Simulation summary

Within EV93, ScSnH5 in Immm is found to have a DOS within ~0.2 eV of EF of 0.125 states/eV per atom.
VMo2 in I4/mmm, tetragonal was studied in LDA+SOC, where its DOS within ~0.2 eV of EF equals 0.539 states/eV per atom.
Within BLYP, TiZnAl in P63/mmc (-2% uniaxial strain along [1-100]) (remark: doubtful) is found to have a DOS within ~0.2 eV of EF of 0.523 states/eV per atom.
Within PBEsol, HfTa2AlC3 in R3m, rhombohedral is found to have a DOS within ~0.2 eV of EF of 0.523 states/eV per atom.
W2TiO6 in P-6m2, hexagonal was studied in PBEsol, where its DOS within ~0.2 eV of EF equals 0.201 states/eV per atom.
Within r2SCAN, Na2Cu2CrTe4 in C2/m is found to have a DOS within ~0.2 eV of EF of 0.281 states/eV per atom, a spin polarisation near the Fermi level of 6.53 % and a max. atomic spin moment ms of 3.312 μ_B.
Within HSE06, Cu2In3Bi2 in C2/m (on the lattice of Cu2In3Sn2) is found to have a DOS within ~0.2 eV of EF of 0.322 states/eV per atom.
LaCoIr in Imma (at 20 GPa) was studied in mBEEF, where its DOS within ~0.2 eV of EF equals 0.592 states/eV per atom.
HfRhIn5 in P4/mmm, tetragonal (pressurized to 0.5 GPa) was studied in vdW-DF-cx, where its DOS within ~0.2 eV of EF equals 0.412 states/eV per atom.
Within optB86b-vdW, Nb2PdSe4 in C2/m, monoclinic is found to have a DOS within ~0.2 eV of EF of 0.576 states/eV per atom.
Within AM05, K2NiH4 in I4/mmm, tetragonal is found to have a DOS within ~0.2 eV of EF of 0.182 states/eV per atom.
Within PBEsol, Ir3Si2 in P-3m1 (+2% biaxial strain in the (0001) plane) is found to have a DOS within ~0.2 eV of EF of 0.204 states/eV per atom, an energy difference ΔE with respect to the unstrained lattice of 12.48 meV/atom and an average of the two in-plane principal stresses (tension taken as positive) of 7.283 GPa.
Within vdW-DF-cx, Hf2Nb2WC5 in R3m (-0.8% biaxial strain in the (0001) plane) is found to have a DOS within ~0.2 eV of EF of 0.268 states/eV per atom.
Within SCAN, CsRbNbCl4Br2 in I-4m2, tetragonal (+3% uniaxial deformation along [001]) is found to have a DOS within ~0.2 eV of EF of 1.196 states/eV per atom.
Cr8Al in I4/mmm, tetragonal was studied in r2SCAN, where its DOS within ~0.2 eV of EF equals 0.685 states/eV per atom.
Ni5SnSb in P4/mmm was studied in r2SCAN, where its DOS within ~0.2 eV of EF equals 0.524 states/eV per atom.
Within AM05, Li3Zn in Fm-3m, cubic is found to have a DOS within ~0.2 eV of EF of 0.439 states/eV per atom and a mean carrier speed at the Fermi energy of 7.613 10⁵ m/s.
Within WC, TaZnAl2 in I4/mmm, tetragonal is found to have a DOS within ~0.2 eV of EF of 0.409 states/eV per atom, a mean carrier speed at the Fermi energy of 4.726 10⁵ m/s, a Hill-averaged shear modulus GH of 92.25 GPa, a Young's modulus E in the Hill approximation of 226.2 GPa, an elastic stiffness c11 of 216.6 GPa and an elastic stiffness c12 of 138.1 GPa.
Within BLYP, TaW6Co in P4/mmm, tetragonal is found to have a DOS within ~0.2 eV of EF of 0.727 states/eV per atom, a spin polarisation near the Fermi level of -17.38 % and a max. atomic spin moment ms of 1.198 μ_B.
Within r2SCAN, BaNbS3 in Pm-3m, cubic (+1.5% equibiaxial strain in (001)) is found to have a DOS within ~0.2 eV of EF of 0.288 states/eV per atom, an energy difference ΔE with respect to the unstrained lattice of 5.103 meV/atom and an average of the two in-plane principal stresses (tension taken as positive) of 2.396 GPa.
RhAl5Ir3 in Imm2 (on the lattice of RhCo5Ir3) was studied in EV93, where its DOS within ~0.2 eV of EF equals 0.366 states/eV per atom.
Within PBEsol, Al2TaC2 in C2/c, monoclinic is found to have a DOS within ~0.2 eV of EF of 0.261 states/eV per atom, a Hill-averaged shear modulus GH of 80.74 GPa, a Young's modulus E in the Hill approximation of 210.6 GPa, a VRH Poisson's ratio of 0.304, a longitudinal sound velocity vl (polycrystalline) of 6.232 km s⁻¹ and a transverse acoustic velocity vT in polycrystalline form of 3.307 km s⁻¹.
CoGe2 in P42/mnm, tetragonal ((001) in-plane biaxial strain of +3%, no out-of-plane cell relaxation) was studied in PBEsol, where its DOS within ~0.2 eV of EF equals 0.586 states/eV per atom, its energy difference ΔE with respect to the unstrained lattice equals 25.51 meV/atom and its average of the two in-plane principal stresses (tension taken as positive) equals 7.740 GPa.
Cd4GeSTe4 in I4mm was studied in r2SCAN, where its DOS within ~0.2 eV of EF equals 0.213 states/eV per atom.